DFT results

Q: What does r2SCAN+rVV10 give for the reaction Et2S → C2H5S* + C2H5* (Et2S = diethyl sulfide) on bare Mo(110) (1.12 nm² cell)?
A: The dTS(C–S) of the bond cleaved in the reaction is 2.28 angstrom and the lower limit on the imaginary-mode wavenumber at the TS is 312 cm-1.

Q: What does r2SCAN+rVV10 give for the reaction HexSH → SH* + C6H13* (HexSH = hexanethiol) on bare copper(111) (in-plane cell area 0.88 nm²) (remark: crowded by its periodic images)?
A: The dTS(C–S) of the bond cleaved in the reaction is 2.73 angstrom and the lower limit on the imaginary-mode wavenumber at the TS is 145 cm-1.